## clean RuAl(110) slab, surface Ru atom (bonded to 6 Al and 4 Ru, and to Cl of the adsorbate; 0.1 Å above the adsorbate-free surface's top heavy atom; one of 2 alike) beside reacted AlMe2Cl (split into C2H6Al (on Ru) and Cl (on Al and Ru)), coverage 1.00 × 10¹⁴ cm⁻²
r2SCAN on r2SCAN+rVV10 geometries results
remark: other products may be lower
Bader charge on Ru in the ground state: -1.54 e
final-state partial charge on Ru from Bader analysis, including the charge of the core hole: -1.40 e